Calculated properties

KNaCdSnS₄ (space group I4̄, tetragonal); r²SCAN + spin-orbit coupling; r2SCAN gap with SOC 2.47 eV
CsRb₂MgCl₅ (space group Immm, orthorhombic); r²SCAN + spin-orbit coupling; r2SCAN gap with SOC 5.43 eV
Sb₃AsS₆ (space group P2₁/m, monoclinic); r²SCAN + spin-orbit coupling; r2SCAN gap with SOC 0.44 eV
FrCdP (space group P4/nmm); r²SCAN + spin-orbit coupling; r2SCAN gap with SOC 0.73 eV
La₄O₄BrCl₃ (space group P4mm, tetragonal); r²SCAN + spin-orbit coupling; r2SCAN gap with SOC 4.38 eV
Na₂Mg₂NiH₆ (space group Pnma, orthorhombic); r²SCAN + spin-orbit coupling; r2SCAN gap with SOC 1.96 eV
MgCdSnF₆ (space group P312, trigonal); r²SCAN + spin-orbit coupling; r2SCAN gap with SOC 3.51 eV
sodium chromate (Na₂CrO₄) (space group Cmcm, orthorhombic); r²SCAN + spin-orbit coupling; r2SCAN gap with SOC 3.12 eV
C₁₀H₁₂AgAsF₆N₄ (space group C2/c, monoclinic); r²SCAN + spin-orbit coupling; r2SCAN gap with SOC 3.10 eV
RbAg₂Be₂F₇ (space group R32, rhombohedral); r²SCAN + spin-orbit coupling; r2SCAN gap with SOC 2.74 eV
aluminum monosulfide (AlS) (space group Pnnm, orthorhombic); r²SCAN + spin-orbit coupling; r2SCAN gap with SOC 2.12 eV
Li3VSe4 (space group P-43m); r²SCAN + spin-orbit coupling; r2SCAN gap with SOC 1.69 eV